Calculations on a (1 1 0) slab of ScInN2 in P4/mmm (thickness t = 9.1 Å) with PET-MAD-S 1.6 (machine-learned potential) yield a surface formation energy of 1.12 J m⁻². In the lab, Au (Fm-3m) shows a mean surface energy of 1.39 J/m² (at the melting point). With LDA (VWN), we obtain for the (111) surface of Au in Fm-3m (14.2 Å film) (remark: doubtful: it includes the strain energy of another functional's geometry) a surface formation energy of 1.22 J m⁻². Calculations on a (0 1 0) slab of Ag2Ni3Sn2 in Cm (thickness t = 6.0 Å) with DFT (PBEsol) yield a surface formation energy of 1.22 J m⁻². Calculations on a (1 1 0) slab of ferroelectric NaNO2 (thickness t = 5.9 Å) with DFT (r2SCAN) yield a surface formation energy of 0.17 J m⁻². Calculations on a (11-20) slab of Sn4C3Ge in P3m1 (thickness t = 9.4 Å) with DFT (PBEsol) (remark: doubtful: it includes the strain energy of another functional's geometry) yield a surface formation energy of 0.99 J m⁻². Calculations on a (1 0 0) slab of CsLiTeO4 in I-4 (thickness t = 15.1 Å) with PET-MAD-S 1.6+D3(BJ) (machine-learned potential) yield a surface formation energy of 0.38 J m⁻². With EAM (force field), we obtain for a (10-10) slab of L11 NiCu (thickness t = 4.3 Å) a surface formation energy of 2.86 J m⁻². With PET-MAD-S 1.6 (machine-learned potential), we obtain for a (1 0 0) slab of LaSbTe in P4/nmm (thickness t = 8.7 Å) a surface formation energy of 0.73 J m⁻². Experimentally, the (0001) surface of Zn (P63/mmc) has a surface energy of 0.575 J/m² (hcp, single crystal, (0001) face, cleavage). With PBE+D3(BJ), we obtain for the (0001) surface of hcp Zn in P63/mmc (14.8 Å film) a surface formation energy of 0.81 J m⁻². In experiments on the (001) surface of NaBr (Fm-3m), the surface energy is 0.178 J/m² ((001) face, extrapolated to 0 K, cleavage or contact angle). Calculations on the (001) surface of rock-salt NaBr in Fm-3m (6.0 Å film) with DFT (PBE) yield a surface formation energy of 0.11 J m⁻². Experimentally, ZnTe (F-43m) has a surface energy of 0.56 J/m² ((110) face, fracture energy, fracture experiments). With TPSS, we obtain for a (11-20) slab of wurtzite ZnTe in P6_3mc (thickness t = 8.7 Å) (remark: doubtful: it includes the strain energy of another functional's geometry) a surface formation energy of 0.19 J m⁻². Calculations on a (1 0 0) slab of Cu2Sb-type MnAlGe (thickness t = 3.9 Å) with vdW-DF2 (remark: doubtful: it includes the strain energy of another functional's geometry) yield a surface formation energy of 0.96 J m⁻². Calculations on a (10-10) slab of MnZnSe2 in P-3m1 (thickness t = 13.0 Å) with DFT (PBEsol) yield a surface formation energy of 0.50 J m⁻². Calculations on a (0 0 1) slab of MoAl12 in Im-3 (thickness t = 3.8 Å) with DFT (r2SCAN) (remark: doubtful: it includes the strain energy of another functional's geometry) yield a surface formation energy of 1.32 J m⁻². With DFT (PBEsol), we obtain for a (11-20) slab of theta-TaN in P-6m2 (thickness t = 13.2 Å) a surface formation energy of 3.47 J m⁻². With DFT (r2SCAN), we obtain for a (1 1 0) slab of Ni2GaAl in Fm-3m (thickness t = 4.1 Å) a surface formation energy of 1.59 J m⁻².